* amorphous HfO2 with 6.7 OH per nm², reaction Hf(NEtMe)4 → HfC12H32N4(H)* (in which the surface's O-H bond parts, with what it took from the surface in brackets; Hf(NEtMe)4 = tetrakis(ethylmethylamido)hafnium) at a full inhibitor layer of ethanol (bound by EtOH + OH* → C2H5O* + H2O; 5.9 per nm²), less one molecule per cell,, 1.19 nm² cell: rev-vdW-DF2//r2SCAN+rVV10 (remark: not checked against measurements; a product has no bond to the surface, and might desorb; one patch of a glass that a learned potential made) reaction energy (from the separated reactants to the adsorbed products) -0.29 eV